Calculated properties

At the PET-OMAD-S (machine-learned potential) level, tetragonal BaPd<sub>2</sub>InAl (space group P4/nmm, no. 129) (remark: without LO-TO splitting) shows a maximum zone-center phonon frequency (no LO-TO splitting) of 263 cm-1. According to PBEsol, hexagonal RbLuO<sub>2</sub> (space group P6<sub>3</sub>/mmc, no. 194) (remark: without LO-TO splitting) has a maximum zone-center phonon frequency (no LO-TO splitting) of 489 cm-1. At the PET-OMAD-S (machine-learned potential) level, SrAu4ZnIn (space group I-4m2) (remark: without LO-TO splitting) shows a maximum zone-center phonon frequency (no LO-TO splitting) of 205 cm-1. At the PET-OMat-S (machine-learned potential) level, YScSe2 (space group P-3m1) (remark: without LO-TO splitting) shows a maximum zone-center phonon frequency (no LO-TO splitting) of 239 cm-1. According to EAM (force field), tetragonal Pt<sub>4</sub>NiAu (space group P4/mmm, no. 123) (remark: without LO-TO splitting) has a maximum zone-center phonon frequency (no LO-TO splitting) of 229 cm-1. At the MACE-MPA-0+D3(BJ) (machine-learned potential) level, monoclinic Y<sub>2</sub>ScGaN<sub>4</sub> (space group C2/m, no. 12) (remark: without LO-TO splitting) shows a maximum zone-center phonon frequency (no LO-TO splitting) of 600 cm-1. At the PBEsol level, LaScPt2Ge2 (space group P-3m1) (remark: without LO-TO splitting) shows a maximum zone-center phonon frequency (no LO-TO splitting) of 239 cm-1. According to PBEsol, orthorhombic Ga<sub>5</sub>Ge (space group Cmmm, no. 65) (remark: without LO-TO splitting) has a maximum zone-center phonon frequency (no LO-TO splitting) of 164 cm-1. At the PBEsol level, tetragonal Hf<sub>4</sub>VGa<sub>3</sub> (space group I4/mcm, no. 140) (remark: without LO-TO splitting) shows a maximum zone-center phonon frequency (no LO-TO splitting) of 254 cm-1. According to PET-MAD-S 1.6 (machine-learned potential), rhombohedral Nb<sub>6</sub>Cu<sub>7</sub> (space group R-3m, no. 166) (remark: without LO-TO splitting) has a maximum zone-center phonon frequency (no LO-TO splitting) of 302 cm-1. According to PET-OMat-S (machine-learned potential), monoclinic Pd<sub>8</sub>Si<sub>2</sub>P (space group C2/m, no. 12) (remark: without LO-TO splitting) has a maximum zone-center phonon frequency (no LO-TO splitting) of 367 cm-1. At the SevenNet-l3i5 (machine-learned potential) level, cubic Ti<sub>6</sub>Sn<sub>2</sub>O (space group Fm-3m, no. 225) (remark: without LO-TO splitting) shows a maximum zone-center phonon frequency (no LO-TO splitting) of 335 cm-1.